Calculations on the removal of one surface atom as SiI(g) on Si(100) 2×1 with both atoms of every dimer bearing one H, and I in place of 6.8 H per nm² (in-plane supercell area: 1.18 nm2) with HSE06//r2SCAN+rVV10 (remark: not checked against measurements; an upper bound) yield a removal energy of the most easily removed site found, with surface species providing any ligands of 5.12 eV. Calculations on the removal of one surface atom as SiBr4(g) on initially bare Si0.5Ge0.5(100), with buckled dimers (p(2×2)), after adsorbing 8.2 Br per nm² (1.23 nm² cell) with HSE06//r2SCAN+rVV10 (remark: not checked against measurements; a rebuilt layer, which a real surface needn't reach; an upper bound; one random arrangement of the alloy) yield a removal energy of the most easily removed site found, with surface species providing any ligands of 1.20 eV.